Calculated properties

formula  theory  cohesive-energy deficit in the random-phase approximation (RPA) [eV atom⁻¹]
zinc blende AlN  derived from diffusion Monte Carlo on cohesion (with LDA's fixed nodes) and from the RPA on formation and cohesion (on r²SCAN's orbitals)  0.19